Simulation summary

In3GaP3As (Pm, #6), -1.5% biaxial strain parallel to (001) / DFT (LDA) / strain energy Es 4.928 meV atom⁻¹ / half-trace of the in-plane stress tensor (compression negative) -2.133 GPa
Al2N (R-3m, #166) / DFT (LDA) / DOS near EF (about ±0.2 eV) 0.179 states/eV per atom
Mg2SeTe (R-3m) / TASK / harmonic mean of the directional hole effective masses 0.382 m0
Sr2FeO2F2 (I4/mmm, #139), uniaxial strain ε = -3.6% along [110] / PET-OMat-S (machine-learned potential) / cell volume per atom 15.0 A^3/atom